Re(0001) on top of LaAlO3(10−10) by r2SCAN+rVV10 => film–substrate separation 1.62 Å